Calculations on the Nb–Si complex (NbZr–SiZr) in monoclinic ZrO2 (charge 0, spin 1/2, about C1 symmetry, nucleus: Zr with 7 O at 2.03 to 2.31 Å, 3.94 Å from the atom with the most spin) with r2SCAN on HSE06 geometries (remark: not checked against measurements) yield a quadrupole coupling eQVzz/h of ⁹¹Zr of 30.9 MHz. Calculations on the Al–La complex (AlZr–LaHf) in ordered Hf0.5Zr0.5O2 (space group Pc) (polar orthorhombic phase, Hf and Zr in alternate (001) planes, charge -1, spin 1/2, about C1 symmetry, nucleus: Zr with 7 O at 2.02 to 2.36 Å, 3.66 Å from the atom with the most spin) with r2SCAN on HSE06 geometries (remark: this charge is never the stable one) yield a quadrupole coupling eQVzz/h of ⁹¹Zr of -28.4 MHz and a net spin on the atom (in its Voronoi cell) of -0.002 electrons. Calculations on the C–Zr complex (CO–ZrHf) in monoclinic HfO2 (charge +1, spin 1/2, on the O site with 3 Hf at a mean 2.08 Å, about C1 symmetry, nucleus: Zr with 6 O at 2.08 to 2.22 Å and 1 C at 2.14 Å, part of the defect, 2.14 Å from the atom with the most spin) with HSE06 yield a quadrupole coupling eQVzz/h of ⁹¹Zr of 55.4 MHz, a field-gradient asymmetry η of 0.69, a net spin on the atom (in its Voronoi cell) of 0.026 electrons, a net s spin on the atom (in its PAW sphere) of 0.001 electrons, a net p spin on the atom (in its PAW sphere) of 0.001 electrons and a net d spin on the atom (in its PAW sphere) of 0.012 electrons. With HSE06, we obtain for La on Zr's site next to a vacancy of O in ZrSiO4 (space group I41/amd) (charge 0, spin 1/2, about Cs symmetry, nucleus: Zr with 7 O at 2.06 to 2.26 Å, 3.17 Å from the atom with the most spin) (remark: this charge is never the stable one) a quadrupole coupling eQVzz/h of ⁹¹Zr of -46.2 MHz, a field-gradient asymmetry η of 0.14, a net spin on the atom (in its Voronoi cell) of 0.048 electrons, a net s spin on the atom (in its PAW sphere) of 0.001 electrons, a net p spin on the atom (in its PAW sphere) of 0.001 electrons and a net d spin on the atom (in its PAW sphere) of 0.016 electrons. With r2SCAN on HSE06 geometries, we obtain for the Zr–vacancy complex (ZrLa–VO) in hexagonal La2O3 (charge -2, spin 3/2, on the O site with 4 La at a mean 2.39 Å, about C3v symmetry, nucleus: Zr with 3 O at 2.06 Å, part of the defect, 3.42 Å from the atom with the most spin) (remark: not checked against measurements) a quadrupole coupling eQVzz/h of ⁹¹Zr of -88.8 MHz. With PBEsol on HSE06 geometries, we obtain for Zr on In's site next to interstitial O in bixbyite In2O3 (space group Ia-3) (charge 0, spin 1/2, on the In site with 6 O at a mean 2.19 Å, about C1 symmetry, nucleus: Zr with 7 O at 2.01 to 2.23 Å, part of the defect, 2.01 Å from the atom with the most spin) (remark: this charge is never the stable one) a quadrupole coupling eQVzz/h of ⁹¹Zr of 42.1 MHz and a net spin on the atom (in its Voronoi cell) of -0.017 electrons. Calculations on N on O's site next to Zr on Si's site in alpha-quartz SiO2 (space group P3221) (charge +2, spin 1/2, about C1 symmetry, nucleus: Zr with 6 O at 1.87 to 2.89 Å and 1 N at 2.17 Å, part of the defect, 2.17 Å from the atom with the most spin) with HSE06 yield a quadrupole coupling eQVzz/h of ⁹¹Zr of 25.4 MHz, a field-gradient asymmetry η of 0.79, a net spin on the atom (in its Voronoi cell) of 0.005 electrons and a net s spin on the atom (in its PAW sphere) of -0.002 electrons. With PBEsol on HSE06 geometries, we obtain for Ca on Al's site next to Zr on Al's site in wurtzite AlN (space group P63mc) (charge +1, spin 1/2, about C1 symmetry, nucleus: Zr with 4 N at 1.99 to 2.07 Å, part of the defect, 4.73 Å from the atom with the most spin) a quadrupole coupling eQVzz/h of ⁹¹Zr of -25.1 MHz and a net spin on the atom (in its Voronoi cell) of 0.000 electrons.